Computed values

Formula, Symmetry, System, lab value, Functional, Remark, Result
Ba₄Zn₄N, I4/mmm, "neutral N vacancy, 36-atom cell", -, HSE06, -, density of states within about 0.4 eV of the Fermi level 0.657 states/eV per atom
BaCu6As2, P4/mmm, "Ge substituting for As, 25% Ge", -, r2SCAN, -, lattice constant a 4.161 Å; lattice constant c 8.816 Å; mean distance from the doped site to its 5 nearest neighbours 2.440 Å; change in volume per atom 0.237 %
cobalt metal (Co), -, "slab cut parallel to the (0001) plane, about 10 Å thick, with Ir for the outermost Co", -, LDA, -, work function 5.7 eV
Hf₂Nb₂VC₅, R3̄m, "neutral Hf vacancy, 40-atom cell", -, r²SCAN+SOC, -, density of states within about 0.4 eV of the Fermi level 0.299 states/eV per atom
Y₂HfN₃, P3̄m1, "neutral N vacancy (next to 3 Hf and 3 Y), 24-atom cell, from the pure elements", -, MS-B86bl, doubtful: it includes the strain energy of another functional's geometry, formation energy 3.8 eV
Ti₇Mn₂, C2/m, -, -, LDA, -, density of states within about 0.2 eV of the Fermi level 1.082 states/eV per atom
Sc6PtSn2, P31m, -, -, PBEsol, -, density of states within about 0.4 eV of the Fermi level 1.240 states/eV per atom
In₂Al₉GeAs₂Sb₁₀, P3m1, middle pair, -, HSE06, doubtful, net spin moment of the cell 0.500 μB; largest spin moment on one atom 0.048 μB
RbMgRhCl₆, P312, "(112̄0) face, 12.5 Å film", -, HISS, -, ionization potential 8.4 eV
Zr2Se3Te, -, "neutral Zr vacancy (next to 4 Se and 2 Te) in a sheet, 24-atom cell, from the pure elements", -, HSE06, doubtful: it includes the strain energy of another functional's geometry, formation energy 5.7 eV
U3O8, Cmmm, "(100) surface, 10.4 Å film", -, PBEsol, -, largest spin moment on one atom 0.673 μB
NbWSe₂Te₂, Cm, "Bi dopant on a Se site (site 1 of 4), 6.25% Bi", -, r2SCAN, -, density of states within about 0.4 eV of the Fermi level 0.525 states/eV per atom
Rh5Pt4, I4/mmm, "(001) surface, 3.8 Å film", -, HSE06, doubtful: it includes the strain energy of another functional's geometry, surface energy 2.4 J/m2
Sc₄Mo₄B₃C₃, P1̄, -, -, OFR2, doubtful: it includes the strain energy of another functional's geometry, energy of mixing from Sc2Mo2C3 and Sc2Mo2B3 in the C2/m structure 9.762 meV/atom
LaRhAgGa2, P4/nmm, "(100) surface, 8.6 Å film", -, r²SCAN+D3(BJ)-ATM+SOC, doubtful: it includes the strain energy of another functional's geometry, surface energy 1.4 J/m2
RbGdO₂, R3̄m, "(112̄0) face, 5.3 Å film", -, PBEsol+SOC, -, magnetic moment 1.7 μB/atom
Sc₃Se, Pnma, "La dopant on a Sc site (14-fold site), 1 in 24", -, HSE06, -, density of states within about 0.4 eV of the Fermi level 0.662 states/eV per atom
HfPd₂Au, P4/mmm, "(110) face, 9.7 Å film", -, BLYP, -, density of states within about 0.2 eV of the Fermi level 0.440 states/eV per atom
MnPtS2O8, C2/m, -, -, HSEsol, doubtful, hole mass (harmonic mean over directions) 2.330 m_e
Fr2LaAgBr6, Fm-3m, "neutral Br interstitial, 40-atom cell", -, HSE06, -, calculated widest gap near the Fermi level 3.935 eV; net spin moment of the cell 1 μB; largest spin moment on one atom 0.541 μB
zinc-blende cadmium monosulfide, F4̄3m, "Sc dopant on a Cd site, 1 in 16", -, PBEsol, doubtful, substitution energy -1.7 eV
Mg3Cd2Zn3S8, Pm, "neutral Mg-on-Cd antisite (site 2 of 2), 32-atom cell", -, HSE06, -, calculated widest gap near the Fermi level 3.196 eV; calculated gap between filled and empty levels 3.196 eV
Sc₄Pt₂CuZn, R3̄m, "(112̄0) face, 6.9 Å film", -, HSE06, -, work function 3.7 eV
SnFBr, P2₁/m, "Cl dopant on a F site, 1 in 12", -, HSE06, -, calculated widest gap near the Fermi level 3.457 eV; calculated gap between filled and empty levels 3.457 eV
uranium boron carbide (UBC), Cmcm, "(100) face, 9.0 Å film", -, SG4, -, work function 3.3 eV
Cu₂SiTe₃, Imm2, "(100) face, 6.3 Å film", -, PBEsol, -, surface energy 0.3 J/m2
VPO4F, P-1, "neutral P vacancy, 28-atom cell", -, HSE06, doubtful, calculated widest gap near the Fermi level 1.480 eV
RbH₄VO₂F₄, C2/c, -, -, r²SCAN-L, -, largest spin moment on one atom 1.842 μB
germanium disulphide (GeS₂), I4̄2d, "I dopant on a S site, 1 in 20", undoped GeS2 (phase not stated): band gap = 3.4 eV, HSE06, -, calculated widest gap near the Fermi level 1.444 eV; calculated gap between filled and empty levels 1.180 eV; net spin moment of the cell 1 μB; largest spin moment on one atom 0.226 μB
VMo₄Ir₅, P4/mmm, -, -, HSE06, -, calculated band gap 0.0 eV
BaCu₂O₂, I4₁/amd, "Cs dopant on a Ba site, 1 in 6", -, LDA+U, -, net spin moment of the cell 1 μB; largest spin moment on one atom 0.143 μB
NbFe₄Pd, F4̄3m, -, -, HSE06, -, density of states within about 0.4 eV of the Fermi level 0.548 states/eV per atom; spin polarisation near the Fermi level -33.44 %; largest spin moment on one atom 2.930 μB